Within r2SCAN, oxygen vacancy with incorporated nitrogen near the interface between amorphous HfO2 and the amorphous In3GaZn2O8 beneath it (0.5 Å from interface 2 on the amorphous In3GaZn2O8 side) (remark: one site in one model; the glass itself may hold the carrier; includes a wider rearrangement of the stack; the same calculation in HSE06 missed its lab check) is found to have a transition level above valence band of amorphous In3GaZn2O8 (+3/+2) of 0.29 eV and a transition level above valence band of amorphous In3GaZn2O8 (+2/+1) of 0.37 eV.